cubic Pd3ZnIn4 [Im-3m] by r2SCAN+rVV10 -> bulk modulus 115 GPa
Zr2Ir2GeTe [P-4m2], (100) surface by DFT-PBEsol -> surface energy 1.83 J/m2
hexagonal W7MoSe16(10-12) surface [P-6m2] by r2SCAN+rVV10 (remark: may be polar) -> surface energy 1.17 J/m2
cubic LiTiAl6 [Fm-3m] by DFT-r2SCAN -> net moment 0.00 μB/atom
tetragonal Ba2GeP4 [I-42d] by DFT-HSE06 -> calculated band gap 1.38 eV
BaSnGeAs2 [P42mc], temperature: 300, bands: hse06, carriers: electrons, doping: 19 by strained cells' levels (r2SCAN, without spin-orbit coupling) -> electrons' deformation potential 1.0 eV
La6YCd [R32] by phonons alone in r2SCAN, at 300 K -> mean free path of electrons at 300 K in r2SCAN 1.0 nm
cubic Tl2SbTe [Fm-3m] by DFT-r2SCAN -> density 9.02 g/cm³, energy above competing phases 356 meV/atom, cohesive energy 2.16 eV/atom, states at Fermi level 0.63 per eV per atom
SiO2 [Fdd2] by DFT-r2SCAN -> density 2.54 g/cm³, energy above competing phases 11 meV/atom; vs experiment: SiO2 (amorphous, fused quartz fiber): density 2.2 g/cm³
triclinic CuCdSi3As5 [P1], temperature: 300 by Boltzmann equation in PET-MAD, on a structure that the potential relaxed and DFT didn't -> mean lattice thermal conductivity at 300 K by the Boltzmann equation in a learned potential 7.73 W/(m K), lattice thermal conductivity in its best direction at 300 K by the Boltzmann equation in a learned potential 8.14 W/(m K), lattice thermal conductivity in its worst direction at 300 K by the Boltzmann equation in a learned potential 7.40 W/(m K), ratio of the best direction's lattice thermal conductivity to the worst's at 300 K by the Boltzmann equation in a learned potential 1.10, mean lattice thermal conductivity with one isotope of each element at 300 K by the Boltzmann equation in a learned potential 7.84 W/(m K), mean width of the phonons, as a share of their frequency, at 300 K by the Boltzmann equation in a learned potential 0.81 %
cubic Sb5Se8 [F-43m] by r2SCAN+rVV10 -> volume 31.1 Å³/atom
cubic LiCuCr4Te8 [F-43m] by DFT-r2SCAN -> net moment 0.78 μB/atom